YWN$_{3}$ (yttrium tungsten nitride) [C2/m], (010)-oriented surface, 7.1 Å film by r2SCAN meta-GGA -> E$_{surf}$ 1.44 J m⁻²